Compound, Case, Theory, Remark, "E_B(Ru 3d5/2) (E_F = 0, calibrated to one experimental line) [eV]", Ru 3d5/2 relative binding energy (substrate line set to zero) [eV]
O(2×2)/Ru(0001) surface with hcp-site O at 1/4 ML coverage, "surface Ru atom (bonded to 9 Ru, and to O and C of the adsorbate; 1.2 Å below the adsorbate-free surface's top heavy atom; one of 3 alike) beside intact adsorbed Cr(CO)6, adsorbed at a surface density of 0.99 × 10¹⁴ per cm²", RPBE ΔSCF on r²SCAN+rVV10 geometries, "its lab check passed, but had no case like this; at best metastable, as a reacted form is lower", 279.85, -0.14